Calculated properties

| formula | case | functional | remark | stretching force constant between selenium and each of its 4 nearest silicon atoms [eV/Å²] |
|---|---|---|---|---|
| zinc-blende SiC | substitutional selenium on the carbon site, q = +1, spin S = 1/2 | r²SCAN | sensitive to a small gap between the defect's levels | 9.9 |